Calculated properties

| compound | system | theory | remark | activation barrier from the separately adsorbed reactants [eV] |
|---|---|---|---|---|
| reaction MoH2Cp2* + H* → MoH2(Cp)* + CpH* on Mo(110) precovered with 11.4 H per nm² | slab cell with a surface area of 1.75 nm² | rev-vdW-DF2 | this method missed its lab check on clean surfaces' barriers; an adsorbed state may be short-lived; the barrier may be far too high, as the path may not begin at the reactant's lowest pose; the barrier may be too low, as DFT didn't follow the whole path; DFT didn't follow the whole path | 1.77 |
| CH$_{2}$C(CH)O* + O* → CH$_{2}$C(C)O* + OH* step on the (0001) surface of Ru | - | optB88-vdW//rev-vdW-DF2 | the same calculation in rev-vdW-DF2 missed its lab check | 1.57 |
| Rh(CH$_{2}$CHCH$_{2}$)$_{2}$* + H* → Rh(CH$_{2}$CHCH$_{2}$)* + CH$_{3}$CHCH$_{2}$* step on the (111) surface of Rh | - | optB88-vdW//rev-vdW-DF2 | the same calculation in rev-vdW-DF2 missed its lab check; the saddle is only one stage's, and another may be higher; DFT didn't follow the whole path | 0.87 |